DFT results

In4GaAsSb4 (space group R3m), at 1.5 GPa
functional: DFT-HSE06
DOS within ~0.2 eV of EF: 0.020 states/eV per atom

cubic AlGaLu6N2 (space group No. 225), lattice parameters set to Sc6AlGaN2 values
functional: optB88-vdW
DOS within ~0.2 eV of EF: 0.307 states/eV per atom

orthorhombic GaPSc2 (space group No. 63), -1% equibiaxial strain in (001)
functional: DFT-r2SCAN
DOS within ~0.2 eV of EF: 0.491 states/eV per atom
elastic strain energy: 1.987 meV/atom
mean in-plane normal stress in the tension-positive convention: -1.628 GPa

tetragonal C2Cr2Sr (space group No. 139)
functional: optB88-vdW
DOS within ~0.2 eV of EF: 0.831 states/eV per atom
spin polarization ratio near the Fermi energy: -6.34 %
maximum site-projected spin moment: 0.339 μ_B

Hf3MoCN3 (space group Pm-3m)
functional: WC
DOS within ~0.2 eV of EF: 0.486 states/eV per atom
spin polarization ratio near the Fermi energy: 8.99 %
maximum site-projected spin moment: 0.541 μ_B

Ta3MoSiP3 (space group Amm2)
functional: WC
DOS within ~0.2 eV of EF: 0.256 states/eV per atom

La2PTe (space group P4/mmm)
functional: DFT-HSE06
DOS within ~0.2 eV of EF: 0.295 states/eV per atom
avg. Fermi velocity vF: 8.443 10⁵ m/s

tetragonal Hf2Te (space group No. 139), lattice parameters set to Ti2Te values
functional: DFT-r2SCAN
DOS within ~0.2 eV of EF: 0.522 states/eV per atom
avg. Fermi velocity vF: 6.137 10⁵ m/s
Drude plasma energy ħω_p averaged over directions: 5.600 eV
intraband plasma energy for polarisation parallel to the basal plane: 5.303 eV
Drude plasma frequency for light polarized along c: 6.152 eV
bulk resistivity × MFP, directional mean: 10.86 10⁻¹⁶ Ω m²

tetragonal CuNb2Sb3 (space group No. 115), ε_[001] = -1.5%, uniaxial
functional: rev-vdW-DF2
DOS within ~0.2 eV of EF: 0.558 states/eV per atom
elastic strain energy: 2.555 meV/atom
tension-positive uniaxial stress: -2.809 GPa

hexagonal Al3Ca3PtSn2 (space group No. 189)
functional: WC
remark: doubtful: the average over energy may be far from the value at the Fermi level itself, and can even change the other way
DOS within ~0.2 eV of EF: 0.367 states/eV per atom

Al2ScPd2 (space group C2/m)
functional: WC
DOS within ~0.2 eV of EF: 0.395 states/eV per atom

TaTiSi2 (space group Amm2), on the lattice of ZrTiSi2
functional: DFT-r2SCAN
DOS within ~0.2 eV of EF: 0.634 states/eV per atom
avg. Fermi velocity vF: 3.782 10⁵ m/s
Drude plasma energy ħω_p averaged over directions: 4.324 eV
bulk resistivity × MFP, directional mean: 12.25 10⁻¹⁶ Ω m²

orthorhombic HfN2Sn3Zr4 (space group No. 69), lattice parameters set to HfTi3Zr4N2 values
functional: HSE03
remark: doubtful
DOS within ~0.2 eV of EF: 0.393 states/eV per atom

rhombohedral Ag2InSb (space group No. 166)
functional: DFT-HSE06
remark: doubtful: it relaxed to a cell whose proportions differ from the given one's by over 8%
DOS within ~0.2 eV of EF: 0.293 states/eV per atom
avg. Fermi velocity vF: 8.884 10⁵ m/s

tetragonal C2Hf3N2Zr (space group No. 99), lattice parameters set to Hf3TiC2N2 values
functional: WC
DOS within ~0.2 eV of EF: 0.195 states/eV per atom

trigonal C3Hf2Nb (space group No. 164), ε_[0001] = +1.6%, uniaxial
functional: AM05
DOS within ~0.2 eV of EF: 0.272 states/eV per atom

trigonal CCuNb2S2 (space group No. 156)
functional: AM05
DOS within ~0.2 eV of EF: 0.278 states/eV per atom

half-Heusler MgAuSn (space group F-43m)
functional: MS2
DOS within ~0.2 eV of EF: 0.340 states/eV per atom
avg. Fermi velocity vF: 10.23 10⁵ m/s

tetragonal C2NiSc (space group No. 129)
functional: DFT-HSE06
DOS within ~0.2 eV of EF: 0.279 states/eV per atom

trigonal ReS3TeW (space group No. 156), +3.38% shear deformation between [0001] and [1-100]
functional: optB88-vdW
DOS within ~0.2 eV of EF: 0.404 states/eV per atom
elastic strain energy: 0.775 meV/atom
shear stress component: 0.353 GPa

trigonal HfSe2Te2W (space group No. 156), lattice parameters set to VWSe2Te2 values
functional: LDA+SOC
DOS within ~0.2 eV of EF: 0.460 states/eV per atom

Ni3InAl2 (space group P4/mmm)
functional: optB88-vdW
DOS within ~0.2 eV of EF: 0.373 states/eV per atom

monoclinic S2Se2SnTi (space group No. 6), under an applied pressure of 6 GPa
functional: DFT (LDA)
DOS within ~0.2 eV of EF: 0.276 states/eV per atom

Au4AgIn (space group C2/m), +0.8% uniaxial strain along [001]
functional: DFT-PBEsol
DOS within ~0.2 eV of EF: 0.323 states/eV per atom
elastic strain energy: 0.101 meV/atom
tension-positive uniaxial stress: 0.143 GPa

Pt2CoAl3 (space group P4/mmm), +1.5% uniaxial strain along [110], other dimensions held
functional: DFT (LDA)
DOS within ~0.2 eV of EF: 0.582 states/eV per atom

LaZnSi (space group P63/mmc)
functional: HSE12s
DOS within ~0.2 eV of EF: 0.574 states/eV per atom
Voigt–Reuss–Hill shear modulus: 62.06 GPa
Hill-averaged Young's modulus: 147.5 GPa
elastic constant C11: 178.4 GPa
elastic constant C12: 39.27 GPa
elastic constant C13: 41.14 GPa

PtCu5 (space group P-62m)
functional: optB88-vdW
DOS within ~0.2 eV of EF: 0.343 states/eV per atom

delafossite PdCoO2 (space group R-3m), -1.2% biaxial strain in the (0001) plane
functional: DFT-r2SCAN
DOS within ~0.2 eV of EF: 0.120 states/eV per atom
elastic strain energy: 3.908 meV/atom
mean in-plane normal stress in the tension-positive convention: -5.246 GPa

TaRu3 (space group P63/mmc)
functional: DFT-r2SCAN
DOS within ~0.2 eV of EF: 1.179 states/eV per atom

tetragonal As2CuO2Y2Zn (space group No. 115)
functional: DFT (LDA)
DOS within ~0.2 eV of EF: 0.192 states/eV per atom

orthorhombic SiSn (space group No. 53)
functional: vdW-DF-cx
DOS within ~0.2 eV of EF: 0.092 states/eV per atom

tetragonal GaMgPd4Zn2 (space group No. 123)
functional: DFT-PBEsol
DOS within ~0.2 eV of EF: 0.270 states/eV per atom
Voigt–Reuss–Hill shear modulus: 59.47 GPa
Hill-averaged Young's modulus: 157.2 GPa
elastic constant C11: 211.8 GPa
elastic constant C12: 107.2 GPa
elastic constant C13: 128.1 GPa